First-principles data

Formula & System & Method & Remark & Base-10 logarithm of the TiN(100)-to-Al2O3 uptake rate ratio at 150 °C \\
\hline
pristine TiN(100) against an amorphous Al2O3 surface carrying 7.2 OH groups per nm² & initial uptake of Mo(C6H6)2 after the inhibitor aniline (100 Pa; a layer with a one-molecule gap in each cell wherever it stays), precursor partial pressure 10 Pa & transition-state theory on r2SCAN+rVV10 (no better than guessing on published processes) & this method missed its lab check on sticking probabilities; first steps on ideal surfaces, not a film's selectivity; one patch of a glass that a learned potential made; the slab has a lower form; this approach missed its lab check on selectivity; uptake on TiN(100) is rough & 7.4 \\